Computed values

[DFT-r2SCAN] Al substituting for Mo at the coincidence interface of tetragonal MoSi2(110) with Si-terminated 3C-SiC(111), one solute atom per 0.71 nm², matched at 4:9 surface cells, rotated by 0.1°, SiC strained by -2% and -2.3% (remark: not checked against measurements; an idealized interface, with no sites tried inside the SiC; includes a transfer of charge that parted faces wouldn't have): segregation energy at the SiC fracture surface relative to substitutional solute in bulk MoSi2 (negative if favourable) = -3.34 eV